Calculated properties

MgSc3Ru2 in P4/mmm by HSE06 -> density of states within about 0.2 eV of the Fermi level 0.515 states/eV per atom
Ba3GeS4O in R3m, rhombohedral by mBEEF -> mean electron mass 0.67 m_e